Calculated properties

Task: estimate the DFT-HSE06 result for the (110) surface plane of AgAlGeO4 (I-4) (O-terminated, with Ge beneath, from the bulk band edges).
Answer: electron affinity χ 4.98 eV

Task: estimate the r2SCAN+rVV10 result for the (100) surface plane of Gd3CI3 (P21/m) (terminated by 2 I, with Gd beneath, from the bulk band edges).
Answer: ionization potential (IP) 3.28 eV

Task: estimate the DFT-HSE06 result for Si-site Sb in ordered TiPtSn0.5Si0.5 (Pm) (Wyckoff 1b, (x, y, z) = (0.62, 0.5, 0.37)) (remark: further charges may be stable).
Answer: (0/+) level relative to the valence band maximum 1.06 eV and (0/+) level's depth below the conduction band minimum 0.37 eV

Task: estimate the r2SCAN+rVV10 result for a self-trapped electron in Rb2Zn2AsP (P-6m2) (remark: no self-trapped carrier was found).
Answer: self-trapping energy 0.00 eV